First-principles data

1. Mn2Cu (space group Fddd), transition: Néel: r2SCAN linear response linear-response Curie–Weiss temperature ΘCW -1777 K
2. MgScCl4 (space group P2/m): r2SCAN linear response linear-response Curie–Weiss temperature ΘCW 995 K
3. NaBa2Cu2O5 (space group Immm): r2SCAN linear response linear-response Curie–Weiss temperature ΘCW -9 K
4. KFe5O8 (space group P4332): r2SCAN linear response linear-response Curie–Weiss temperature ΘCW -1175 K, mean-field TC from linear-response exchange parameters 1274 K, spin stiffness D from linear-response theory 1252 meV Å²
5. Mn2CrOsO6 (space group R3): r2SCAN linear response linear-response Curie–Weiss temperature ΘCW -536 K
6. NdMnSbO (space group P4/nmm): r2SCAN linear response linear-response Curie–Weiss temperature ΘCW -2256 K
7. Cu3Fe2O6 (space group Im-3m): r2SCAN linear response linear-response Curie–Weiss temperature ΘCW -559 K
8. CaFe10O16 (space group C2221): r2SCAN linear response linear-response Curie–Weiss temperature ΘCW -1308 K, mean-field TC from linear-response exchange parameters 1296 K, spin stiffness D from linear-response theory 1216 meV Å²